Calculated properties

crystal  symmetry  system  functional  result
Sr2TaNb4CO8  C2  far pair  HISS  density of states within about 0.4 eV of the Fermi energy 0.116 states/eV per atom
CoNi4  I4/m, #87  -  r2SCAN meta-GGA  enthalpy of formation 0.0 eV per atom